With TPSS, we obtain for alpha-quartz SiO2 [P3_221] (remark: doubtful: it includes the strain energy of another functional's geometry) an E_form of -2.88 eV/atom. Experiment gives it a formation enthalpy of -910.86 kJ/mol, or -3.1468 eV/atom (trigonal, 298 K). Calculations on ZrSnS2Se2 [Pm] with MACE-MPA-0+D3(BJ) (machine-learned potential) yield an E_form of -0.95 eV/atom. With PET-OMat-S (machine-learned potential), we obtain for EuIn2Bi2 [P-3m1] an E_form of -0.30 eV/atom. Calculations on BiSbSeTe2 [R3m] with PBE+D3(BJ) yield an E_form of -0.25 eV/atom. Calculations on Y3LuO3S3 [Pm] with r2SCAN (remark: doubtful: it includes the strain energy of another functional's geometry) yield an E_form of -3.09 eV/atom. Calculations on Ga2AlN3 [Imm2] with MACE-MPA-0 (machine-learned potential) yield an E_form of -0.84 eV/atom. With PET-OMat-S (machine-learned potential), we obtain for Ga3Al3AsSb5 [Cm] an E_form of -0.17 eV/atom. With PBEsol, we obtain for Ti3Ag [Pm-3m] an E_form of 0.06 eV/atom. Calculations on B2 MgAu [Pm-3m] with PET-MAD-S 1.6 (machine-learned potential) yield an E_form of -0.60 eV/atom. With PBEsol, we obtain for InAl3N4 [P3m1] an E_form of -1.06 eV/atom. Calculations on FeNi2C [Cc] with PBE (remark: doubtful: it includes the strain energy of another functional's geometry) yield an E_form of 0.09 eV/atom. With rev-vdW-DF2, we obtain for a two-dimensional (2D) nanosheet of MoTeSe [C2/m] (1L) an E_form of -0.38 eV/atom. With PBE, we obtain for Na2Au [I4/mcm] an E_form of -0.29 eV/atom. Calculations on hexagonal GaTe [P6_3/mmc] with r²SCAN+D3(BJ) yield an E_form of -0.43 eV/atom. Experimentally, GaTe (C2/m) has a formation enthalpy of -78 kJ/mol (298 K, calorimetry). With LDA, we obtain for TiBr2Cl2 [C2] (remark: doubtful: it includes the strain energy of another functional's geometry) an E_form of -1.65 eV/atom. With PET-OMAD-S (machine-learned potential), we obtain for Ta3NbP4 [C2] an E_form of -1.05 eV/atom.